DFT results

Task: estimate the r2SCAN+D3(BJ) result for ZrNb2WSe8 [Pmm2].
Answer: formation energy -0.95 eV/atom

Q: What does OFR2 give for hexagonal ZrRhGa [P-62m, No. 189]?
A: The formation energy is -0.85 eV/atom.

Q: What does WC give for cubic Cs<sub>3</sub>LuF<sub>6</sub> [Fm-3m, No. 225]?
A: The formation energy is -3.25 eV/atom.

Task: estimate the DFT (PBEsol) result for LiHg2GaSe4 [I-4].
Answer: formation energy -0.55 eV/atom

Task: estimate the hybrid DFT (HSE06) result for tetragonal strontium squarate (SrC<sub>4</sub>O<sub>4</sub>) [I4<sub>1</sub>/amd, No. 141].
Answer: formation energy -1.23 eV/atom

Q: What does DFT (LDA) give for FePt2Ni [P4/mmm] (remark: doubtful: it includes the strain energy of another functional's geometry)?
A: The formation energy is -0.12 eV/atom.

Q: What does hybrid DFT (HSE06) give for orthorhombic La<sub>6</sub>GeAs<sub>2</sub> [Amm2, No. 38] (remark: doubtful: it includes the strain energy of another functional's geometry)?
A: The formation energy is -0.97 eV/atom.

Task: estimate the DFT (LDA) result for Ba4Sn2Sb5 [P2/m] (remark: doubtful: it includes the strain energy of another functional's geometry).
Answer: formation energy -0.75 eV/atom

Q: What does SevenNet-l3i5 (machine-learned potential) give for tetragonal CaHfPb<sub>2</sub>O<sub>6</sub> [P4mm, No. 99]?
A: The formation energy is -2.08 eV/atom.

Q: What does DFT (PBEsol) give for rutile germanium oxide [P4<sub>2</sub>/mnm, No. 136] (remark: doubtful: two programs disagree under PBEsol)?
A: The formation energy is -1.75 eV/atom.
In the lab, it shows a formation enthalpy of -580 kJ/mol (tetragonal, 298 K).

Task: estimate the BEEF-vdW result for tetragonal ZrVGe [I4/mmm, No. 139] (remark: doubtful: it includes the strain energy of another functional's geometry).
Answer: formation energy -0.64 eV/atom

Q: What does SevenNet-0 (machine-learned potential) give for LaMgBi2 [I4/mmm]?
A: The formation energy is -0.66 eV/atom.

Q: What does HSE06+D3(BJ) give for C8H6Cl4 [P-1] (remark: doubtful: it includes the strain energy of another functional's geometry)?
A: The formation energy is -0.16 eV/atom.

Task: estimate the BLYP+D3 result for tetragonal Rb<sub>2</sub>CdGeTe<sub>4</sub> [I-42m, No. 121].
Answer: formation energy -0.79 eV/atom

Q: What does GAM give for orthorhombic Ga<sub>6</sub>AlAsSb<sub>6</sub> [Imm2, No. 44]?
A: The formation energy is -0.11 eV/atom.

Q: What does N12 give for triclinic C<sub>16</sub>H<sub>10</sub>ZnN<sub>4</sub>O<sub>2</sub> [P-1, No. 2] (remark: doubtful: it includes the strain energy of another functional's geometry)?
A: The formation energy is -0.15 eV/atom.

Q: What does MS-PBEl give for monoclinic KCdFBrCl [Cm, No. 8] (remark: doubtful: it includes the strain energy of another functional's geometry)?
A: The formation energy is -1.67 eV/atom.

Q: What does DFT (PBEsol) give for Ag7In2 [P-3m1]?
A: The formation energy is -0.04 eV/atom.

Task: estimate the MACE-MPA-0 (machine-learned potential) result for rhombohedral La<sub>2</sub>Rh<sub>3</sub>Al [R-3m, No. 166].
Answer: formation energy -0.86 eV/atom

Q: What does DFT (PBEsol) give for InTlF6 [R-3]?
A: The formation energy is -2.14 eV/atom.

Task: estimate the DFT (LDA) result for orthorhombic Li<sub>2</sub>HgBr<sub>4</sub> [Ama2, No. 40] (remark: doubtful: it includes the strain energy of another functional's geometry).
Answer: formation energy -1.29 eV/atom

Q: What does DFT (PBEsol) give for tetragonal LiCd<sub>2</sub>GaTe<sub>4</sub> [I-42m, No. 121]?
A: The formation energy is -0.48 eV/atom.

Q: What does DFT (PBEsol) give for LuFe2CoC [P4/mmm]?
A: The formation energy is -0.20 eV/atom.

Q: What does DFT (r2SCAN) give for monoclinic Ba<sub>2</sub>Au<sub>2</sub>HfS<sub>5</sub> [C2/m, No. 12]?
A: The formation energy is -1.49 eV/atom.

Q: What does HSE06+D3(BJ) give for MgSn3O4 [I4mm] (remark: doubtful: it includes the strain energy of another functional's geometry)?
A: The formation energy is -1.55 eV/atom.

Task: estimate the DFT (r2SCAN) result for ScAuPd4 [F-43m].
Answer: formation energy -0.49 eV/atom

Q: What does PET-MAD-S 1.6 (machine-learned potential) give for Y4Po3Te [Pm-3m]?
A: The formation energy is -1.19 eV/atom.

Q: What does mBEEF give for tetragonal SeO<sub>2</sub>Br<sub>2</sub> [P4/mmm, No. 123]?
A: The formation energy is -0.02 eV/atom.

Q: What does r2SCAN+D3(BJ) give for VS2 [R3m]?
A: The formation energy is -1.07 eV/atom.

Q: What does hybrid DFT (HSE06) give for trigonal MgCdZn<sub>4</sub>O<sub>6</sub> [P3m1, No. 156]?
A: The formation energy is -1.63 eV/atom.

Task: estimate the DFT (r2SCAN) result for orthorhombic B<sub>4</sub>PNSb<sub>2</sub> [Pmm2, No. 25].
Answer: formation energy 0.40 eV/atom

Task: estimate the TPSS result for tetragonal Pb<sub>2</sub>TiSnO<sub>6</sub> [P4/mmm, No. 123] (remark: doubtful: it includes the strain energy of another functional's geometry).
Answer: formation energy -1.94 eV/atom